First-principles data

According to optB86b-vdW on r2SCAN geometries, chromium impurity atoms dissolved in NbSi$_{2}$ (P6$_{2}$22, hexagonal) (chemical-potential range limited by precipitation of the pure elements or by vacancies forming spontaneously, without other compounds as competing phases) (remark: not checked against measurements) has an equilibrium activation energy of diffusion as an interstitial, from its most stable site (Nb-rich) of 3.02 eV and an equilibrium activation energy of diffusion as an interstitial, from its most stable site (Si-rich) of 4.55 eV.
According to PBEsol on r2SCAN geometries, sodium impurity atoms dissolved in MoP (P$\bar{6}$m2, hexagonal) (chemical-potential range limited by precipitation of the pure elements or by vacancies forming spontaneously, without other compounds as competing phases) (remark: not checked against measurements) has an equilibrium activation energy of diffusion as an interstitial, from its most stable site (Mo-rich) of 5.63 eV and an equilibrium activation energy of diffusion as an interstitial, from its most stable site (P-rich) of 7.15 eV.
According to PBEsol on r2SCAN geometries, rhodium impurity atoms dissolved in IrSi (Pnma, orthorhombic) (chemical-potential range limited by precipitation of the pure elements or by vacancies forming spontaneously, without other compounds as competing phases) (remark: not checked against measurements) has an equilibrium activation energy of diffusion as an interstitial, from its most stable site (Ir-rich) of 3.71 eV and an equilibrium activation energy of diffusion as an interstitial, from its most stable site (Si-rich) of 5.16 eV.
At the PBEsol on r2SCAN geometries level, tungsten impurity atoms dissolved in MoC (P$\bar{6}$m2, hexagonal) (chemical-potential range limited by precipitation of the pure elements or by vacancies forming spontaneously, without other compounds as competing phases) (remark: not checked against measurements) shows an equilibrium activation energy of diffusion as an interstitial, from its most stable site (Mo-rich) of 12.84 eV and an equilibrium activation energy of diffusion as an interstitial, from its most stable site (C-rich) of 13.29 eV.